Simulation summary

a lone copper adatom on Cu(110) was studied in r2SCAN+rVV10, where its distance to the nearest Cu atom (at the easiest hop's saddle) equals 2.29 Å, its height above the clean surface's outermost atom (at the easiest hop's saddle) equals 1.07 Å, its Bader charge (at the easiest hop's saddle) equals 0.01 e and its magnitude of its Hirshfeld spin moment (at the easiest hop's saddle) equals 0.00 μB.